DFT results

Within r2SCAN, an In atom (with a share of the trapped electrons; neighbours O at 2.06, 2.07, 2.19 and 2.23 Å; nearest metal In at 2.99 Å; 3.21 Å from the defect) at interstitial H (charge -1; as a hydroxyl; nearest metals In at 2.6 Å, In at 2.7 Å, In at 2.7 Å, In at 3.2 Å and In at 3.2 Å) in amorphous In2O3 (remark: a learned potential made the glass; it may ionize in a larger cell; metals trap two of the electrons, and in HSE06 such forms are almost never as stable as charge +1; includes a lasting rearrangement of the glass) is found to have a gain ΔN_s in sphere-integrated s-state occupation, referenced to the same atom in the defect-free system of 0.07. Within r2SCAN, an In atom (with a share of the trapped electrons; neighbours O at 2.08, 2.12 and 2.22 Å; nearest metal In at 2.79 Å; 1.71 Å from the defect) at an O vacancy (charge 0; the missing O was bonded to 3 In and 1 Ga; nearest metals In at 1.7 Å, In at 2.0 Å, Ga at 2.2 Å, In at 2.7 Å and Ga at 3.3 Å) in amorphous indium gallium oxide with an atomic In:Ga ratio of 2:1 (remark: a learned potential made the glass; includes a lasting rearrangement of the glass) is found to have a gain ΔN_s in sphere-integrated s-state occupation, referenced to the same atom in the defect-free system of 0.17. A Ga atom (with a share of the trapped electrons; neighbours O at 1.87, 1.93 and 1.98 Å; nearest metal Zn at 2.39 Å; 4.47 Å from the defect) at interstitial H (charge -1; as a hydroxyl; nearest metals Ga at 2.4 Å, Zn at 2.5 Å, Zn at 2.6 Å, In at 2.7 Å and In at 2.8 Å) in amorphous InGaZnO4 (cooled at 3 K/ps) was studied in r2SCAN (remark: a learned potential made the glass; metals trap two of the electrons, and in HSE06 such forms are almost never as stable as charge +1; includes a lasting rearrangement of the glass), where its gain ΔN_s in sphere-integrated s-state occupation, referenced to the same atom in the defect-free system equals 0.15. Within r2SCAN, a Zn atom (with a share of the trapped electrons; neighbours O at 1.96, 1.99 and 2.08 Å; nearest metal Zn at 2.46 Å; 2.44 Å from the defect) at interstitial H (charge -1; as a hydroxyl; nearest metals Ga at 2.4 Å, Zn at 2.4 Å, Zn at 2.6 Å, Zn at 2.7 Å and Zn at 2.9 Å) in amorphous indium gallium zinc oxide with an atomic ratio of In:Ga:Zn = 2:1:2 (remark: a learned potential made the glass; metals trap two of the electrons, and in HSE06 such forms are almost never as stable as charge +1; includes a lasting rearrangement of the glass) is found to have a gain ΔN_s in sphere-integrated s-state occupation, referenced to the same atom in the defect-free system of 0.04. Within r2SCAN, an In atom (with a share of the trapped electrons; neighbours O at 2.18, 2.20, 2.28 and 2.43 Å; nearest metal Zn at 2.93 Å; 1.95 Å from the defect) at an O vacancy (charge 0; the missing O was bonded to 1 In and 3 Zn; nearest metals In at 1.9 Å, Zn at 2.0 Å, Zn at 2.5 Å, Zn at 2.6 Å and Zn at 3.3 Å) in amorphous In-Zn oxide (In:Zn = 1:2) (remark: a learned potential made the glass; the structure isn't a minimum in HSE06; includes a lasting rearrangement of the glass) is found to have a gain ΔN_s in sphere-integrated s-state occupation, referenced to the same atom in the defect-free system of 0.15. A Ga atom (with a share of the trapped electrons; neighbours O at 1.84, 1.86 and 1.99 Å; nearest metal Ga at 2.47 Å; 1.64 Å from the defect) at an O vacancy (charge 0; the missing O was bonded to 3 Ga; nearest metals Ga at 1.6 Å, Ga at 1.6 Å, Ga at 2.4 Å, Ga at 3.2 Å and Zn at 3.4 Å) in amorphous indium gallium zinc oxide with an atomic ratio of In:Ga:Zn = 1:2:1 was studied in r2SCAN (remark: a learned potential made the glass), where its gain ΔN_s in sphere-integrated s-state occupation, referenced to the same atom in the defect-free system equals 0.08. An In atom (with a share of the trapped electrons; neighbours O at 2.12, 2.15, 2.19, 2.36 and 2.42 Å; nearest metal Zn at 2.78 Å; 4.71 Å from the defect) at interstitial H (charge -1; as a hydroxyl; nearest metals Ga at 2.3 Å, Zn at 2.5 Å, Zn at 2.5 Å, Zn at 2.5 Å and Ga at 2.6 Å) in amorphous indium gallium zinc oxide with an atomic ratio of In:Ga:Zn = 4:2:3 was studied in r2SCAN (remark: a learned potential made the glass; it may ionize in a larger cell; metals trap two of the electrons, and in HSE06 such forms are almost never as stable as charge +1), where its gain ΔN_s in sphere-integrated s-state occupation, referenced to the same atom in the defect-free system equals 0.11. Within r2SCAN, an In atom (with a share of the trapped electrons; neighbours O at 2.04, 2.15, 2.29 and 2.29 Å; nearest metal Zn at 2.96 Å; 1.92 Å from the defect) at an O vacancy (charge 0; the missing O was bonded to 4 In; nearest metals In at 1.9 Å, In at 2.1 Å, In at 2.2 Å, In at 2.4 Å and Zn at 3.5 Å) in amorphous indium zinc oxide with an atomic In:Zn ratio of 1:1 (remark: a learned potential made the glass; it may ionize in a larger cell) is found to have a gain ΔN_s in sphere-integrated s-state occupation, referenced to the same atom in the defect-free system of 0.10. A Zn atom (with a share of the trapped electrons; neighbours O at 1.96 and 2.01 Å; nearest metal Zn at 2.53 Å; 1.6 Å from the defect) at an O vacancy (charge 0; the missing O was bonded to 4 Zn; nearest metals Zn at 1.5 Å, Zn at 1.6 Å, Zn at 2.3 Å, Zn at 2.4 Å and Zn at 3.6 Å) in amorphous gallium zinc oxide with an atomic Ga:Zn ratio of 1:5 was studied in r2SCAN (remark: a learned potential made the glass), where its gain ΔN_s in sphere-integrated s-state occupation, referenced to the same atom in the defect-free system equals 0.06. A Ga atom (with a share of the trapped electrons; neighbours O at 1.89, 1.90 and 1.95 Å; nearest metal In at 2.62 Å; 3.42 Å from the defect) at interstitial H (charge -1; as a hydroxyl; nearest metals Ga at 2.3 Å, Ga at 2.6 Å, Ga at 2.7 Å, In at 2.8 Å and Ga at 3.1 Å) in amorphous indium gallium oxide with an atomic In:Ga ratio of 1:2 was studied in r2SCAN (remark: a learned potential made the glass; metals trap two of the electrons, and in HSE06 such forms are almost never as stable as charge +1; includes a lasting rearrangement of the glass), where its gain ΔN_s in sphere-integrated s-state occupation, referenced to the same atom in the defect-free system equals 0.13. A Ga atom (with a share of the trapped electrons; neighbours O at 1.85, 1.87 and 1.90 Å; nearest metal In at 2.79 Å; 1.66 Å from the defect) at an O vacancy holding one H (charge -1; as H on metal; the missing O was bonded to 4 In; nearest metals Ga at 1.7 Å, In at 1.7 Å, In at 1.8 Å, In at 3.2 Å and Zn at 3.6 Å) in amorphous indium gallium zinc oxide with an atomic ratio of In:Ga:Zn = 4:1:1 was studied in r2SCAN (remark: a learned potential made the glass; it may ionize in a larger cell; metals trap two of the electrons, and in HSE06 such forms are almost never as stable as charge +1), where its gain ΔN_s in sphere-integrated s-state occupation, referenced to the same atom in the defect-free system equals 0.08. An In atom (with a share of the trapped electrons; neighbours O at 2.17, 2.25, 2.26, 2.28 and 2.42 Å; nearest metal In at 3.11 Å; 3.41 Å from the defect) at interstitial H (charge -1; as a hydroxyl; nearest metals In at 2.5 Å, In at 2.5 Å, In at 2.8 Å, In at 3.0 Å and In at 3.1 Å) in amorphous In-Ga oxide (In:Ga = 3:1) was studied in r2SCAN (remark: a learned potential made the glass; it may ionize in a larger cell; metals trap two of the electrons, and in HSE06 such forms are almost never as stable as charge +1; includes a lasting rearrangement of the glass), where its gain ΔN_s in sphere-integrated s-state occupation, referenced to the same atom in the defect-free system equals 0.08. An In atom (with a share of the trapped electrons; neighbours O at 2.19, 2.20 and 2.21 Å; nearest metal Zn at 2.75 Å; 1.45 Å from the defect) at an O vacancy (charge 0; the missing O was bonded to 1 In, 1 Ga and 2 Zn; nearest metals In at 1.4 Å, Zn at 1.8 Å, Zn at 2.6 Å, Ga at 3.0 Å and Ga at 3.6 Å) in amorphous In-Ga-Zn oxide (In:Ga:Zn = 3:1:2) was studied in r2SCAN (remark: a learned potential made the glass), where its gain ΔN_s in sphere-integrated s-state occupation, referenced to the same atom in the defect-free system equals 0.19. Within r2SCAN, an In atom (with a share of the trapped electrons; neighbours O at 2.11, 2.19, 2.22 and 2.24 Å; nearest metal In at 2.86 Å; 2.38 Å from the defect) at interstitial H (charge -1; as a hydroxyl; nearest metals Ga at 2.3 Å, In at 2.4 Å, In at 2.4 Å, Zn at 2.5 Å and Ga at 2.5 Å) in amorphous indium gallium zinc oxide with an atomic ratio of In:Ga:Zn = 2:2:1 (remark: a learned potential made the glass; it may ionize in a larger cell; metals trap two of the electrons, and in HSE06 such forms are almost never as stable as charge +1) is found to have a gain ΔN_s in sphere-integrated s-state occupation, referenced to the same atom in the defect-free system of 0.13. An In atom (with a share of the trapped electrons; neighbours O at 2.13, 2.17 and 2.17 Å; nearest metal Ga at 2.63 Å; 3.52 Å from the defect) at interstitial H (charge -1; as a hydroxyl; nearest metals Zn at 2.6 Å, Ga at 2.6 Å, Ga at 2.7 Å, In at 3.3 Å and In at 3.3 Å) in amorphous In-Ga-Zn oxide (In:Ga:Zn = 1:3:2) was studied in r2SCAN (remark: a learned potential made the glass; metals trap two of the electrons, and in HSE06 such forms are almost never as stable as charge +1), where its gain ΔN_s in sphere-integrated s-state occupation, referenced to the same atom in the defect-free system equals 0.22. An In atom (with a share of the trapped electrons; neighbours O at 2.04, 2.10 and 2.25 Å; nearest metal Zn at 2.83 Å; 1.65 Å from the defect) at an O vacancy (charge 0; the missing O was bonded to 2 In and 2 Zn; nearest metals In at 1.6 Å, Zn at 1.8 Å, Zn at 2.1 Å, In at 2.3 Å and Ga at 3.7 Å) in amorphous indium gallium zinc oxide with an atomic ratio of In:Ga:Zn = 5:1:6 was studied in r2SCAN (remark: a learned potential made the glass), where its gain ΔN_s in sphere-integrated s-state occupation, referenced to the same atom in the defect-free system equals 0.11.